Computed values

formula; case; functional; remark; vacancy-mediated migration barrier of an adjacent Ti atom into the empty site [eV]
Ti monovacancy in a-TiN; averaged over sites; r2SCAN; "not checked against measurements; a learned potential made the glass; sites were chosen for an easy hop of the host's atom"; 1.34